HSE06 on r2SCAN geometries run on amorphous indium gallium oxide with an atomic In:Ga ratio of 3:1, O atom (bonded to 3 In and 1 Ga at 2.02 to 2.36 Å), quenched structure 8, no defects (remark: such values missed their lab check; a learned potential made the glass) finished: electric quadrupole coupling constant C_Q of the O-17 nucleus = 2.10 MHz
HSE06 on r2SCAN geometries run on amorphous indium zinc oxide with an atomic In:Zn ratio of 2:1, O atom (bonded to 2 In and 2 Zn; 2.94 Å from the defect) at interstitial H (charge -1; as a hydroxyl; nearest metals Zn at 2.4 Å, Zn at 2.7 Å, Zn at 2.7 Å, In at 2.8 Å and In at 2.9 Å) (remark: such values missed their lab check; a learned potential made the glass; it may ionize in a larger cell; metals trap two of the electrons, and in HSE06 such forms are almost never as stable as charge +1; includes a lasting rearrangement of the glass) finished: electric quadrupole coupling constant C_Q of the O-17 nucleus = -3.27 MHz
r2SCAN meta-GGA run on amorphous In-Ga-Zn-O (In:Ga:Zn = 2:1:3), O atom (bonded to 4 Zn; 2.98 Å from the defect) at an O vacancy holding one H (charge +1; as H on metal; the missing O was bonded to 1 Ga and 3 Zn; nearest metals Zn at 1.8 Å, Zn at 2.0 Å, Zn at 2.3 Å, Ga at 2.9 Å and Zn at 3.4 Å) (remark: such values missed their lab check; a learned potential made the glass) finished: electric quadrupole coupling constant C_Q of the O-17 nucleus = 3.45 MHz, asymmetry parameter of the nuclear quadrupole interaction = 0.41
r2SCAN meta-GGA run on amorphous In-Ga-Zn oxide (In:Ga:Zn = 2:3:1), O atom (bonded to 2 Ga and 1 Zn; 3.62 Å from the defect) at an O vacancy (charge 0; the missing O was bonded to 3 In; nearest metals In at 1.8 Å, In at 2.0 Å, In at 2.5 Å, Zn at 3.4 Å and Ga at 3.5 Å) (remark: such values missed their lab check; a learned potential made the glass) finished: electric quadrupole coupling constant C_Q of the O-17 nucleus = 5.03 MHz, asymmetry parameter of the nuclear quadrupole interaction = 0.52